Simulation summary

Q: What does rev-vdW-DF2 give for Ge6TeSeS4 (Cm)?
A: The energy of mixing from Ge6TeSe5 and Ge6TeS5 in the Cm structure is 1.449 meV/atom.

Q: What does HSE06+D3(BJ) give for a $\mathrm{Sb_{Se}}$ center (site 4 of 7) in Hf$_2$Zr$_3$Se$_7$Te$_3$ (P1) (1/14 substitution)?
A: The density of states within about 0.4 eV of the Fermi level is 0.157 states/eV per atom.

Q: What does PBEsol give for a $\mathrm{Nb_{Ta}}$ center in TaIrCo (P6$_3$/mmc) (Nb doping level: 8.33%)?
A: The density of states within about 0.4 eV of the Fermi level is 0.669 states/eV per atom.

Q: What does PBEsol give for a $\mathrm{V_{Ga}}^{0}$ center (site 3 of 5) in InGa$_5$P$_4$As$_2$ (Pm) (24-site supercell, all Δμ = 0 relative to the elemental phases)?
A: The formation energy is 2.72 eV.

Q: What does HSE06 give for Ge substituting for N in LiBeN (P21/c) (1 in 16)?
A: The lattice constant a is 4.649 Å, the lattice constant b is 4.846 Å, the lattice constant c is 5.800 Å, the mean distance from the doped site to its 3 nearest neighbours is 2.211 Å and the change in volume per atom is 7.324 %.

Q: What does HSE06 give for a $\mathrm{Ni_{Sn}}^{0}$ center (site 2 of 2) in Ni$_3$Ag$_3$Sn$_2$ (Pmm2) (32-site supercell)?
A: The density of states within about 0.4 eV of the Fermi level is 0.418 states/eV per atom.

Task: estimate the LDA result for a $\mathrm{Mg_{Ge}}$ center in beta-Ge$_3$N$_4$ (P6$_3$/m) (1/12 substitution) (remark: doubtful: the moment doesn't fit the electron count, so bands are partly filled on this k-mesh).
Answer: net spin moment of the cell 1.452 μB and largest spin moment on one atom 0.181 μB

Q: What does LDA (VWN) give for a 2D sheet of CoPtSe$_4$ (P2/m) (3 layers thick)?
A: The density of states within about 0.2 eV of the Fermi level is 0.572 states/eV per atom.

Task: estimate the r2SCAN result for CdHg3ZnTe5 (R3m).
Answer: lattice constant a 4.582 Å, lattice constant c 56.19 Å, density 6.913 g/cm³, mean distance to the nearest neighbour 2.783 Å and shortest distance between two atoms 2.647 Å

Q: What does r2SCAN give for In substituting for Cd (site 2 of 3) in Cd3ZnSe2Te2 (Pm) (1 in 12)?
A: The substitution energy is 1.02 eV.

Q: What does HSE06 give for a $\mathrm{Co_{Ni}}$ center (site 1 of 3) in Pt$_5$Ni$_3$Si$_8$ (Pm) (1/6 substitution)?
A: The density of states within about 0.4 eV of the Fermi level is 0.195 states/eV per atom.

Q: What does r2SCAN+SOC give for TiTaMoAl (P4mm)?
A: The density of states within about 0.2 eV of the Fermi level is 0.494 states/eV per atom and the mean Fermi velocity is 3.091 10⁵ m/s.

Q: What does PBEsol give for the (11$\bar{2}$0) surface of LaFeO$_3$ (R$\bar{3}$c) (d$_{slab}$ = 10.9 Å)?
A: The surface energy is 0.97 J/m².

Q: What does BEEF-vdW give for a 2D sheet of ZnPS$_3$ (R$\bar{3}$) (1L)?
A: The electron affinity is 4.31 eV.

Task: estimate the HSE12 result for Rb$_3$HCl$_2$ (P$\bar{3}$m1).
Answer: computed smallest direct gap 5.126 eV

Task: estimate the r2SCAN+D3(BJ)-ATM result for Sr substituting for Ca in Ca2Al2O5 (Ima2) (1 in 8).
Answer: computed widest gap near the Fermi level 4.285 eV and computed gap between filled and empty levels 4.285 eV

Task: estimate the PBEsol result for LuNiGa$_2$ (Cmcm).
Answer: density of states within about 0.4 eV of the Fermi level 0.394 states/eV per atom, shear modulus (Hill average) 64.27 GPa, Young's modulus (Hill average) 162.1 GPa, Poisson's ratio (Hill average) 0.261, longitudinal speed of sound in a polycrystal 4.523 km/s and transverse speed of sound in a polycrystal 2.573 km/s

Task: estimate the PBEsol result for Ti$_5$Sb (Cmmm).
Answer: lowest optical phonon at the zone centre (negative if imaginary) 136.2 cm⁻¹

Q: What does r2SCAN give for a neutral Al vacancy (site 5 of 5) in Ga2Al5P5As2 (Cm) (28-atom cell, from the pure elements) (remark: doubtful)?
A: The formation energy is 5.12 eV.

Q: What does r2SCAN+rVV10 give for the (110) surface of CsBH$_4$ (F$\bar{4}$3m) (d$_{slab}$ = 12.8 Å)?
A: The ionization potential is 6.46 eV.

Task: estimate the PET-OMat-S (machine-learned potential) result for the (11-20) surface of BaCuZn2 (R3m) (4.3 Å film).
Answer: surface energy 0.62 J/m²

Task: estimate the PBEsol result for a $\mathrm{V_{Y}}^{0}$ center (next to 2 Ge, 1 S and 3 Se) in Y$_6$Ge$_2$Se$_3$S (P$\bar{1}$) (36-site supercell, all Δμ = 0 relative to the elemental phases) (remark: doubtful).
Answer: formation energy 3.39 eV

Task: estimate the r2SCAN+SOC result for MgLa2 (P4/mmm).
Answer: density of states within about 0.2 eV of the Fermi level 1.195 states/eV per atom

Q: What does r2SCAN+SOC give for the (100) surface of Ta$_2$WTiC$_4$ (I$\bar{4}$m2) (d$_{slab}$ = 11.0 Å) (remark: doubtful: it includes the strain energy of another functional's geometry)?
A: The surface energy is 1.54 J/m².

Task: estimate the PBEsol result for the (010) surface of MnFe$_2$Co$_8$Ni (Cmm2) (d$_{slab}$ = 15.7 Å).
Answer: surface energy 3.33 J/m²

Task: estimate the rev-vdW-DF2 result for a 2D sheet of 3R-WS$_2$ (2 layers thick).
Answer: cleavage energy 0.39 J/m²

Task: estimate the PBEsol result for MnHgSe2 (R-3m).
Answer: volume 21.5 Å³ per atom

Task: estimate the SCAN+rVV10 result for a 2D sheet of Ca$_2$HgI$_4$ (R$\bar{3}$m) (1L).
Answer: electron affinity 2.73 eV

Q: What does r2SCAN+SOC give for the (001) surface of TaRh$_2$ (Pnma) (d$_{slab}$ = 4.1 Å)?
A: The density of states within about 0.2 eV of the Fermi level is 0.642 states/eV per atom.

Task: estimate the LDA result for a $\mathrm{Zr_{In}}$ center (6-fold site) in Pt$_2$In$_3$ (P$\bar{3}$m1) (1/18 substitution).
Answer: density of states within about 0.4 eV of the Fermi level 0.302 states/eV per atom

Q: What does PBEsol give for a $\mathrm{Cu_{Ir}}$ center in Sr$_2$Ca$_6$Ir (Fm$\bar{3}$m) (1/4 substitution) (remark: doubtful)?
A: The substitution energy is 1.09 eV.

Task: estimate the PBEsol result for the (110) surface of AlAs (d$_{slab}$ = 8.0 Å).
Answer: surface energy 0.80 J/m²